DFT results

Task: estimate the HSE06-D3(BJ)//r²SCAN+rVV10 result for the reaction N-H* + MoO2Cl2 → N-MoO2Cl* + HCl at a full inhibitor layer of trichloro(propyl)silane (bound by Si(nPr)Cl3 + H* → SiC3H7Cl2* + HCl; 2.6 per nm²), less one molecule per cell, on amorphous Si3N4 with 4.3 NH2 and 4.3 NH per nm² (1.16 nm² cell) (remark: not checked against measurements; from a constrained structure, not a true saddle; its edge-sharing tetrahedra may be unusually reactive; one patch of a glass that a learned potential made; the slab has a lower form).
Answer: transition-state energy referenced to the reactants at infinite separation 0.06 eV and activation barrier relative to the adsorbed state 0.77 eV

Q: What does harmonic transition-state theory on rev-vdW-DF2 give for *Co(CH<sub>2</sub>CHCH<sub>2</sub>) → *Co + *CH<sub>2</sub>CHCH<sub>2</sub> on CoSi(100), Co/Si-terminated (remark: this method missed its lab check on barriers; DFT didn't follow the whole path)?
A: The log10 k<sub>f</sub>(200 °C) in s⁻¹ is -0.2, the log10 k<sub>f</sub>(300 °C) in s⁻¹ is 2.1, the log10 k<sub>f</sub>(400 °C) in s⁻¹ is 3.6 and the log10 of the reverse rate constant in s⁻¹ at 300 °C, per site at unit coverages is 7.6.

Q: What does transition-state theory on optB88-vdW//r²SCAN+rVV10 give for the reaction [C4H9S]* + ZrCl4 → Cl* + [C4H9S]ZrCl3* at a full inhibitor layer of butanethiol (bound by BuSH → C4H9S* + ½ H2; 5.6 per nm²), less one molecule per cell, on pristine (100) surface of TiN (1.78 nm² surface unit cell, gas-phase pressure of 10 Pa) (remark: not checked against measurements; from a constrained structure, not a true saddle; the reference layer relaxed to a lower form; with estimated vibrations)?
A: The base-10 logarithm of the reactive sticking coefficient, 250 °C is -12.2.

Task: estimate the scalar-relativistic PBE0 result for the Cr + As system (two neutral atoms in free space) (lowest state identified, atoms colliding head-on, vs. initial relative kinetic energy) (remark: not checked against measurements).
Answer: closest-approach distance at 1000 eV 0.540 Å and closest-approach distance at 3000 eV 0.381 Å